Simulation summary

At the r²SCAN level, a Nb dopant on a Mo site (site 2 of 2) in Mo$_2$Ir$_5$Pt (space group Amm2) (1/8 substitution) shows a substitutional energy of -1.4 eV. According to HSE, TaRh (space group Pmma) (remark: doubtful: it includes the strain energy of another functional's geometry) has a ΔH$_f$ of -0.6 eV/atom.